Simulation summary

formula, symmetry, method, energy spacing of the two uppermost valence bands [eV]
TeO₂, Pnma, r²SCAN+rVV10, 0.00
K₄ZrTe₄, P4₂/nmc, r²SCAN+rVV10, 0.09
SrLaCuSe₃, Pnma, r²SCAN+rVV10, 0.00
Ba₂AuScO₄, P4/mmm, r2SCAN meta-GGA, 0.00